We ran PET-OMat-S (machine-learned potential) on rhombohedral ordered AlAs0.5Sb0.5 (space group R3m) and found that its volume is 26.8 Å³/atom.
When a (110)-oriented B2 ruthenium aluminide surface (10.6 Å film) is calculated with PET-OMat-S (machine-learned potential), the surface energy is 2.11 J/m2.
We ran MACE-MPA-0 (machine-learned potential) on CoCuAl (space group P3m1) (remark: without LO-TO splitting) and found that its highest zone-center phonon is 284 cm-1.
We ran DFT (LDA) on a (010)-oriented orthorhombic AuLa surface (space group Cmcm) (22.7 Å film) and found that its density of states within about 0.2 eV of the Fermi level is 0.877 states/eV per atom.
When an aluminum substitutional on magnesium (Al_Mg) in zinc-blende magnesium selenide (space group F-43m) (12.5% Al) is calculated with hybrid DFT (HSE06) (remark: doubtful: the moment doesn't fit the electron count, so bands are partly filled on this k-mesh), the calculated widest gap near the Fermi level is 2.583 eV, the calculated gap between filled and empty levels is 0.000 eV, the net spin moment of the cell is 0.750 μB and the largest spin moment on one atom is 0.103 μB. In the lab, undoped MgSe (zincblende, F-43m) shows a band gap of 4.0 eV.
When a neutral silicon vacancy defect (Vac_Si) (next to 1 Mo, 5 Si and 4 W) in orthorhombic MoW2Si6 (space group C222) (36-atom cell, from the pure elements) is calculated with DFT-PBEsol, the formation energy is 1.37 eV.
We ran DFT-PBEsol on a neutral copper vacancy defect (Vac_Cu) in rhombohedral Sn2CuAgNi4 (space group R-3m) (32-atom cell) and found that its mean outward shift of the defect site's first shell of neighbours is 0.020 Å and its largest shift of a host atom is 0.036 Å.
We ran DFT-PBE on a nitrogen substitutional on oxygen (N_O) (next to 2 Ge and 1 Hf) in orthorhombic HfGe2SiO8 (space group Cmmm) (12.5% N) and found that its net spin moment of the cell is 1 μB and its largest spin moment on one atom is 0.271 μB.
We ran WC on the (10-10) surface of Na3LiI4 (space group R-3m) (5.2 Å film) and found that its electron affinity is 2.31 eV.
We ran MACE-MPA-0 (machine-learned potential) on a copper substitutional on cobalt (Cu_Co) in cubic cobalt triphosphide (space group Im-3) (1 in 8) and found that its substitution energy is 2.33 eV.
We ran DFT (r2SCAN) on a (11-20)-oriented δ-tungsten mononitride surface (space group P-6m2) (10.0 Å film) and found that its density of states within about 0.2 eV of the Fermi level is 0.395 states/eV per atom.
When a (010)-oriented orthorhombic ordered NbAs0.5P0.5 surface (space group Imm2) (5.1 Å film) is calculated with DFT-PBEsol, the mean distance to the nearest neighbour is 2.497 Å, the distance between the film's outermost nuclei is 3.398 Å and the shortest distance between two atoms is 2.444 Å.
We ran DFT-PBE on ScTaO4 (space group C2/c) and found that its formation energy is -3.12 eV/atom.
When a neutral phosphorus interstitial (P_i) in trigonal molybdenum phosphide (space group P3m1) (36-atom cell, P-rich) is calculated with DFT-PBE, the formation energy is 4.85 eV.
When a (110)-oriented orthorhombic CuCoRu2 surface (space group Pmmm) (8.4 Å film) is calculated with DFT-PBEsol (remark: doubtful), the work function is 5.15 eV.
When monoclinic ordered In0.75Ga0.25Sb (space group Cm) is calculated with PET-MAD-S 1.6 (machine-learned potential), the shear modulus (Hill average) is 22.39 GPa, the Young's modulus (Hill average) is 57.37 GPa, the Poisson's ratio (Hill average) is 0.281, the Vickers hardness (empirical estimate) is 3.381 GPa, the longitudinal speed of sound in a polycrystal is 3.625 km/s and the transverse speed of sound in a polycrystal is 2.000 km/s.
When a (0001)-oriented corundum-type indium oxide surface (space group R-3c) (9.7 Å film) is calculated with DFT-PBEsol, the electron affinity is 5.16 eV. When In2O3 (Ia-3) is measured, the electron affinity is 4.5 eV.
We ran DFT (r2SCAN) on a phosphorus substitutional on tellurium (P_Te) in monoclinic NiRb2Te2 (space group C2/m) (1 in 14) and found that its net spin moment of the cell is 1 μB and its largest spin moment on one atom is 0.344 μB.
We ran DFT-PBEsol on monoclinic Mg9Te8S (space group Cm) (close pair) and found that its interaction energy of the pair (negative for attraction) is -0.005 eV.
We ran DFT (LDA) on rhombohedral Mg2CaP2O8 (space group R3m) (remark: doubtful: it includes the strain energy of another functional's geometry) and found that its energy of mixing from Ca3P2O8 and Mg3P2O8 in the R-3m structure is 44.31 meV/atom.
When an aluminum substitutional on tin (Al_Sn) (next to 2 C and 2 Ge) in triclinic SnSi2CGe2 (space group P1) (1 in 6) is calculated with DFT (r2SCAN), the density of states within about 0.4 eV of the Fermi level is 0.107 states/eV per atom.
When tetragonal Pb4PdFe (space group I422) is calculated with DFT-PBEsol, the magnetic moment is 0.40 μB/atom.
When trigonal TaSi3C4 (space group P3m1) is calculated with GFN1-xTB (tight binding), the density of states within about 0.4 eV of the Fermi level is 0.309 states/eV per atom.
We ran hybrid DFT (HSE06) on a sheet of SnZrSe3S and found that its ionization potential is 6.54 eV.